Compound, Space group, Functional, Theoretical energy band gap [eV]
CuScP2Se6, P-31c, r2SCAN, 0.98